Simulation summary

We ran SevenNet-l3i5 (machine-learned potential) on ordered Pd3In1.5Ga0.5Mg (#65) (remark: doubtful: it relaxed to a cell whose proportions differ from the given one's by over 8%; without LO-TO splitting) and found that its ω_max(Γ) is 253 cm^-1.